Calculated properties

When orthorhombic ordered Hg₀.₂₅Cd₀.₇₅S (space group Pmn2₁, #31) (temperature: 300) is calculated with GGA-PBEsol, the largest eigenvalue of the κ_l tensor at 300 K (Peierls–Boltzmann equation, DFT-PBEsol) is 2.62 W/m·K, the average κ_L at 300 K without isotope scattering (PBEsol, phonon BTE) is 2.50 W/m·K, the 4ph share of the total scattering rate of heat-carrying phonons in a PBEsol phonon BTE calculation at 300 K is 32.2 %, the phonon mean free path at 50% cumulative lattice thermal conductivity at 300 K (BTE, PBEsol) is 43.1 nm, the κ_L along a at 300 K (PBEsol, phonon BTE) is 2.44 W/m·K and the BTE-calculated LTC parallel to the b axis at 300 K using the PBEsol functional is 2.33 W/m·K. When tetragonal CdZnPb₂As₄ (space group I4̄, #82) (temperature: 300, mass of: Pb, mass: 118.7) is calculated with Boltzmann equation in r2SCAN+rVV10, with Pb's mass set to 118.7 (remark: without scattering by electrons; metallic, and in good metals electrons carry most of the heat; the lattice part leaves out scattering by electrons, so may be too high), the r2SCAN lattice thermal conductivity κ_lat in the b direction at 300 K from the Boltzmann transport equation with one element's mass altered is 7.84 W/m·K and the lattice thermal conductivity along the c axis at 300 K (BTE, r2SCAN, one element's mass modified) is 7.51 W/m·K. When Zn2AlO2N (space group Cmc21) is calculated with PBE0, the DFT-PBE0 energy gap E_g is 4.01 eV. When orthorhombic YGe₂ (space group Cmmm, #65) is calculated with GGA-PBEsol, the shear modulus of elasticity is 32 GPa and the E is 86 GPa. We ran r2SCAN+rVV10 on the (023) surface of Sc4TeS2 (space group Cmcm) and found that its E_surf is 1.05 J m⁻². We ran HSE on monoclinic Zn₂Sn₂AsP₃ (space group C2, #5) and found that its lattice thermal conductivity along the most conductive direction at 300 K from the Boltzmann transport equation with HSE06 is 27.81 W/m·K. We ran r²SCAN on Sc2BiSe (space group I41/amd) and found that its shear modulus of elasticity is 42 GPa and its E is 105 GPa. We ran HSE on CuHg2GaS4 (space group I-42m) and found that its cell volume per atom is 22.3 Å³/atom. We ran r²SCAN on orthorhombic K₂AgAu(110) surface (space group Cmcm, #63) and found that its E_surf is 0.31 J m⁻². We ran DD-r2SCANH with spin-orbit coupling on trigonal TlTiSbO₆ (space group P312, #149) and found that its calculated energy gap is 3.58 eV. When La3BiS6 (space group R-3) is calculated with HSE, the calculated direct band gap is 3.22 eV. When orthorhombic MgCrO₄(112) surface (space group Cmcm, #63) (spin-restricted) is calculated with r²SCAN, the E_surf is 0.56 J m⁻². When monoclinic Hg₂Zn₂TeS₃ (space group C2, #5) is calculated with r2SCAN+rVV10, the shear modulus of elasticity is 21 GPa and the E is 57 GPa. When rhombohedral Al₄C₃ (space group R3̄m, #166) is calculated with AMSET without the carriers' screening of phonons (r2SCAN's bands fitted to HSE06's, with spin-orbit coupling), the μ_n at 300 K from AMSET is 394 cm²/Vs, the AMSET power factor at 300 K and optimal electron doping is 16.1 μW/(cm K²), the S (AMSET, n_e = 10¹⁹ cm⁻³, T = 300 K) is -249 uV/K, the ZT at optimal n-type doping (T = 300 K, assumed κ_L) is 0.43, the AMSET-calculated n-type mobility at 300 K along the axis with the second-highest mobility is 515 cm²/Vs and the Fröhlich scattering rate for electrons in the pristine material at 300 K is 10.7 per ps. We ran HSE on monoclinic KNaTiO₃ (space group C2/c, #15) and found that its static dielectric constant κ is 10.7. When monoclinic Er₄CdS₇ (space group Cm, #8) is calculated with the Bethe-Salpeter equation for an X-ray absorption spectrum (on r2SCAN's bands) (remark: at one of S's 7 sites), the BSE-calculated cross-section σ at the first peak of the sulfur K-edge NEXAFS spectrum is 0.18 Mb.